Simulation summary

formula	case	method	remark	σ_peak (O K-edge absorption, 1st of 4 peaks) [Mb]	oxygen K-edge photoabsorption cross section at peak 2 of 4 [Mb]	O K-edge XAS peak height (absolute cross section, 3rd of 4 peaks) [Mb]	O K-edge absorption cross section at the 4th of 4 peaks [Mb]
amorphous InGaZnO4 (a-InGaZnO4)	O atom (neighbours Ga at 1.93 Å (which has 5 O), Zn at 2.15 Å (4 O), In at 2.23 Å (6 O), In at 2.23 Å (4 O); 2.47 Å from the defect) at an O vacancy (charge +2; the missing O was bonded to 1 In, 1 Ga and 1 Zn; nearest metals Ga at 2.1 Å, Zn at 2.1 Å, In at 2.5 Å, Ga at 3.0 Å and Zn at 3.4 Å), 1 eV broadening, energy scale calibrated to ZnO's measured peak	r2SCAN with half a core hole	not checked against measurements; a learned potential made the glass	1.12	1.29	0.73	0.55